DFT results

When Ca-doped, O-deficient tetragonal Hf<sub>0.5</sub>Zr<sub>0.5</sub>O<sub>2</sub> (P42/nmc) with Ca on 6.25% of cation sites and compensating vacancies on 3.12% of O sites (coherent with the (111) plane of the polar phase at -2% biaxial strain, in its own most stable orientation, one SQS supercell (Hf<sub>15</sub>Zr<sub>15</sub>Ca<sub>2</sub>O<sub>62</sub>)) is calculated with DFT (PBEsol) (remark: not checked against measurements; the tetragonal cell is distorted, and is tetragonal only on average), the shortest lattice parameter of the pseudocubic cell is 5.076 Å, the intermediate pseudocubic lattice constant is 5.102 Å and the longest pseudocubic lattice constant is 5.128 Å.
When Si substituting for Mo at a ⟨100⟩ edge dislocation in cubic molybdenum (space group Im-3m) (b = ⟨100⟩, line direction ⟨011⟩, slip plane (011), defect spacing of 8.9 Å along the line) is calculated with RPBE on PBEsol geometries (remark: the same calculation in r2SCAN missed its lab check in other metals), the dislocation binding energy E<sub>b</sub> (E<sub>b</sub> > 0 means attraction) is 1.74 eV.
We ran ωB97X-D3(BJ) on the transition state for gas-phase oxidative addition of HCl to IrCl(CO)2 to give IrHCl2(CO)2 (singlet reaction channel) and found that its imaginary-mode wavenumber (magnitude) is 686 cm^-1 and its Hirshfeld charge of the first reactant fragment is -0.04 e.
When an O atom (bonded to 1 In and 3 Zn; 3.34 Å from the defect) at an O vacancy holding one H (charge -1; as H on metal; the missing O was bonded to 1 Ga and 2 Zn; nearest metals Zn at 1.6 Å, Zn at 1.7 Å, Zn at 2.1 Å, Zn at 2.2 Å and Zn at 3.3 Å) in amorphous InGaZnO_x (In/Ga/Zn molar ratio 1/1/4) is calculated with DFT (r2SCAN) (remark: such values missed their lab check; a learned potential made the glass; it may ionize in a larger cell; metals trap two of the electrons, and in HSE06 such forms are almost never as stable as charge +1; includes a lasting rearrangement of the glass), the NQCC C_Q for ¹⁷O is 2.43 MHz and the electric field gradient asymmetry parameter is 0.29.
We ran rev-vdW-DF2 on ZnF2 adsorbed on Ir(111) and found that its smallest bond length between Zn of the adsorbate and Ir of the surface is 2.62 Å, its smallest bond length between F of the adsorbate and Ir of the surface is 2.06 Å and its maximum Zn–F bond distance in the adsorbate is 2.12 Å.
When the reaction C6H6N* + H2O → aniline + OH* at a full inhibitor layer of aniline (bound by aniline + OH* → C6H6N* + H2O; 2.7 per nm²) on a-MoO<sub>3</sub> with 4.1 OH/nm² (Mo native oxide model) (at a gas pressure of 10 Pa, in a 1.46 nm² simulation cell) is calculated with transition-state theory on HSE06-D3(BJ)//r2SCAN+rVV10 (remark: r2SCAN+rVV10 missed its lab check on layers' densities and losses; from a constrained structure, not a true saddle; one patch of a glass that a learned potential made; with estimated vibrations), the Arrhenius parameter E<sub>a</sub> for the rate constant from the adsorbed state at 250 °C is 0.58 eV, the log10[k(250 °C)/s⁻¹] for the adsorbed precursor state reacting is 9.5 and the log10 of the fraction of impinging molecules that react at 250 °C is -7.5.
When SiHF<sub>3</sub>* → SiF<sub>3</sub>* + H* on the Si-terminated Mo<sub>3</sub>Si(110) surface is calculated with optB88-vdW//rev-vdW-DF2 (remark: the same calculation in rev-vdW-DF2 missed its lab check), the E<sub>a</sub> from the adsorbed reactant is 0.01 eV and the transition-state energy referenced to the vapor-phase reactant is -0.73 eV.
We ran r2SCAN+rVV10 on a single Ni adatom on a free monolayer of MoS2, with one top S in 16 missing (before reaction with the surface) (remark: this method missed its lab check) and found that its energy required to remove the adatom from the surface to vacuum as a free atom is 4.20 eV.
When one Zr atom filling a single Mo vacancy 1.1 Å beneath the Si-terminated (112) facet of tetragonal-phase MoSi<sub>2</sub> is calculated with r2SCAN+rVV10 on rescaled rev-vdW-DF2 geometries (remark: the same calculation in rev-vdW-DF2 missed its lab check on pure metals), the reaction energy ΔE for host + Zr(s) → Zr-substituted host + Mo(s) is 0.36 eV and the segregation energy relative to the equivalent site 5.0 Å below the surface (negative if this site is favored) is -1.05 eV.
We ran HISS on an O vacancy near the interface of amorphous HfO2 on amorphous In3GaZn2O8 (3.9 Å into the amorphous In3GaZn2O8 from interface 2, at a site bonded to 4 In) (remark: one site in one model; a metastable level in HSE06; the same calculation in HSE06 missed its lab check) and found that its defect level (+1/0) above E<sub>V</sub> of a-In<sub>3</sub>GaZn<sub>2</sub>O<sub>8</sub> is 1.73 eV.
We ran B3LYP-D4/C-PCM with no outer waters on [Mn(NH<sub>3</sub>)<sub>5</sub>(H<sub>2</sub>O)]²⁺(aq) (octahedral sextet, five unpaired electrons) and found that its r(O–H) for the most positive H is 0.970 Å, its vibrational zero-point energy is 550.7 kJ/mol and its number of atoms coordinated to Mn is 6.
When Pt in solid solution in cubic ruthenium aluminide (space group Pm-3m) (element-rich limits at μ<sub>i</sub> = μ<sub>i</sub>(pure element) or where a vacancy formation energy reaches zero, other compounds neglected) is calculated with RPBE on r2SCAN geometries (remark: the same calculation in r2SCAN missed its lab check), the Ru-rich equilibrium activation enthalpy of diffusion via V_Ru, with its most stable site as the zero of energy is 3.71 eV and the activation energy for Ru-vacancy-mediated diffusion at equilibrium under Al-rich conditions, referenced to the most stable site is 2.44 eV.
We ran rev-vdW-DF2//r2SCAN+rVV10 on SiMe2Cl2 adsorbed on bare Si(100), with buckled dimers (p(2×2)) (coverage 0.85 × 10¹⁴ cm⁻², molecular state) (remark: the same calculation in r2SCAN+rVV10 missed its lab check; at best metastable, as a reacted form is lower in r2SCAN+rVV10) and found that its adsorption energy, negative when adsorption is favourable is -0.58 eV.
When gaseous ScH(OH) (name: hydrido(hydroxo)scandium) is calculated with ωB97M-V//ωB97X-D3(BJ) (remark: not checked against measurements), the adiabatic ionization potential is 6.27 eV.
When an iridium-for-gallium substitution in CuAu-I ordered In<sub>0.5</sub>Ga<sub>0.5</sub>As (space group P-4m2) (spin-polarized, total moment 1 μB at charge state +1 and 2 μB at charge state 0) is calculated with HISS (remark: the spin is unsure; from an extrapolated curve; such barriers missed their lab check, and real ones can be far lower), the classical e⁻ capture barrier (CCD curve crossing, q<sub>initial</sub> = +1) is 0.19 eV and the classical hole capture barrier at charge 0 from the configuration coordinate diagram is 0.07 eV.
When the gas-phase ion-pair formation e⁻ + RuMeCl3 → RuMeCl2⁺ + Cl⁻ + e⁻ is calculated with B2GP-PLYP-D3(BJ)//ωB97X-D3(BJ) (remark: not checked against measurements; a ground state's spin is unsure), the thermodynamic threshold energy at 0 K is 8.22 eV.
When gaseous RhI (name: rhodium monoiodide) is calculated with ωB97M-V//ωB97X-D3(BJ) (remark: not checked against measurements), the adiabatic electron affinity (AEA) is 1.67 eV.
When polar orthorhombic ZrO<sub>2</sub> (Pca2₁) with N on 3.12% of anion sites, charge-compensated by vacancies on 1.56% of O sites ((001) thin film biaxially strained by -2%, Zr<sub>32</sub>O<sub>61</sub>N<sub>2</sub> simulation cell, single-domain state, x_1 along the long axis, x_3 along P measured from fluorite) is calculated with DFT (PBEsol) (remark: not checked against measurements), the piezoelectric constant e<sub>31</sub> is -0.50 C/m2, the piezoelectric constant e<sub>32</sub> is -1.68 C/m2, the piezoelectric constant e<sub>15</sub> is 0.01 C/m2 and the piezoelectric constant e<sub>24</sub> is 0.87 C/m2.
When Mo(CO)6 adsorbed on a full inhibitor layer of isopropanol (bound by iPrOH + OH* → C3H7O* + H2O; 3.6 per nm²) on amorphous Al<sub>2</sub>O<sub>3</sub> with 7.2×10¹⁴ OH/cm² (slab cell with a surface area of 1.11 nm²) is calculated with r2SCAN+rVV10 (remark: not checked against measurements; one patch of a glass that a learned potential made; the slab has a lower form), the molecular adsorption energy (negative if bound) is -0.50 eV.
We ran PBE0-D3(BJ) on the gas-phase reaction Hf(OMe)4(OMe2) → Hf(OMe)4 + Me2O (remark: not checked against measurements) and found that its enthalpy of bond dissociation at 298 K is 39.1 kJ/mol and its reaction entropy at 298 K and 1 bar is 144 J/(mol K).
We ran ωB97M-V/C-PCM//B3LYP-D4 on Si-O cleavage by aqueous acetic acid in a Si(OH)<sub>3</sub>-OSi(OH)<sub>3</sub> cluster representing SiO<sub>2</sub> (3 extra explicit H2O, [etchant] = 1 M, associative pathway) (remark: this method missed its lab check) and found that its ΔG<sub>PC</sub> relative to isolated reactants (T = 25 °C) is 45.2 kJ/mol.
When the gas-phase protolysis PtCl2(CO)2 + N2H4 → Pt(NH2NH)Cl(CO)2 + HCl is calculated with ωB97X-D3(BJ), the entropy of reaction at 298 K and 1 bar is -14.7 J/(mol K) and the zero-point energy correction to the reaction enthalpy is -11.4 kJ/mol.
When an isolated neutral N–Hg atom pair (energy: CM frame, scattering: classical, potential: repulsive part, state: lowest found) is calculated with scalar-relativistic r2SCAN (remark: not checked against measurements), the transport cross-section σ<sub>tr</sub> at E = 100 eV is 2.99 Å², the transport cross-section σ<sub>tr</sub> at E = 300 eV is 1.80 Å², the transport cross-section σ<sub>tr</sub> at E = 1000 eV is 0.926 Å² and the transport cross-section σ<sub>tr</sub> at E = 3000 eV is 0.440 Å².
We ran optB88-vdW//rev-vdW-DF2 on splitting of chemisorbed CHCHCHCH into adsorbed CHCHCHC and a hydrogen adatom on Si-terminated C54-type TiSi<sub>2</sub>(111) (remark: the same calculation in rev-vdW-DF2 missed its lab check) and found that its E<sub>a</sub> from the adsorbed reactant is 1.21 eV.